Simulation summary

Formula  Space group  System  Method  Lowest optical phonon at the zone centre (negative if imaginary) [cm⁻¹]
ordered InP0.6As0.4  R3m  -  PET-OMat-S (machine-learned potential)  33.82
CdAl2SnO6 (cadmium aluminum tin oxide)  P-3m1  +1.5% biaxial strain in the (0001) plane  rev-vdW-DF2  67.04